At the HSE06 on r2SCAN geometries level, the I1 stacking fault on (0001) in ZnO (P63mc, no. 186) (remark: not checked against measurements) shows a fault energy per unit area of 40.9 mJ/m². According to PBEsol on r2SCAN geometries, the (112) CTB in V (Im-3m, no. 229) (after lateral rigid-body translation from the ideal structure, 2% in-plane biaxial tensile strain) (remark: not checked against measurements) has a fault energy per unit area of 225 mJ/m².